First-principles data

LaNiSi (I4₁md) / DFT-PBE / heat of formation: -0.73 eV per atom
Co2NiSi6 (I4/mmm) / DFT (LDA) (remark: doubtful: it includes the strain energy of another functional's geometry) / heat of formation: -0.56 eV per atom
Sc₃In₂GaN₆ (C2/m) / MACE-MPA-0+D3(BJ) (machine-learned potential) / heat of formation: -0.99 eV per atom
GeC2O6 (C222) / DFT (LDA) / heat of formation: -1.19 eV per atom
Cu₂WS₂Se₂ (Fmm2) / PBE+D3(BJ) / heat of formation: -0.35 eV per atom
Ga₃PAsSb (Imm2) / DFT-PBE / heat of formation: -0.26 eV per atom
InSbSe₃ (R3m) / r²SCAN+D4 (remark: doubtful: it includes the strain energy of another functional's geometry) / heat of formation: -0.48 eV per atom
ilmenite TiCoO₃ / DFT-PBE (remark: doubtful) / heat of formation: -2.11 eV per atom; vs expt.: formation enthalpy -1207.5 kJ/mol (trigonal, 298 K)
InGaSSe (R3m) / PET-OMat-S+D3(BJ) (machine-learned potential) / heat of formation: -0.57 eV per atom
Ga₂BSbP₂ (P1) / DFT (r2SCAN) (remark: doubtful: it includes the strain energy of another functional's geometry) / heat of formation: -0.18 eV per atom
Nb₂CrFe (P4/mmm) / DFT-PBEsol / heat of formation: -0.05 eV per atom
Ga₅PAs₂Sb₂ (R3m) / SevenNet-0 (machine-learned potential) / heat of formation: -0.25 eV per atom
HgPb₂Sn (Cm) / PET-OMAD-S (machine-learned potential) (remark: doubtful) / heat of formation: 0.01 eV per atom
W3Mo2 (Fmmm) / DFT-PBEsol / heat of formation: 0.00 eV per atom
Ge₃SiO₈ (C2) / SevenNet-0 (machine-learned potential) / heat of formation: -1.95 eV per atom
Fe₂PtNi (Pmmm) / WC (remark: doubtful: it includes the strain energy of another functional's geometry) / heat of formation: -0.13 eV per atom
Nb₃Co₅Ni₃ (Cm) / DFT (LDA) (remark: doubtful: it includes the strain energy of another functional's geometry) / heat of formation: -0.16 eV per atom
Na₃Ag₂Cl₅ (Immm) / PET-OMat-S (machine-learned potential) / heat of formation: -1.40 eV per atom
D023 TiAl3 (I4/mmm) / PET-OMat-S (machine-learned potential) / heat of formation: -0.39 eV per atom; vs expt.: TiAl3 (DO22, I4/mmm): formation enthalpy -146.4 kJ/mol, or -0.3793 eV/atom (298 K)
ThMnSe₃ (Cmcm) / SevenNet-l3i5 (machine-learned potential) (remark: not the ground state) / heat of formation: -1.22 eV per atom
Si₃GeC₂ (Pm) / DFT-PBE / heat of formation: 0.31 eV per atom
alpha-CsSnI₃ (Pm-3m) / optB88-vdW / heat of formation: -1.27 eV per atom
MgGeP2 (I-42d) / revPBE+D3(BJ) / heat of formation: -0.28 eV per atom
TiVSiGe (Cm) / DFT (LDA) (remark: doubtful: it includes the strain energy of another functional's geometry) / heat of formation: -0.41 eV per atom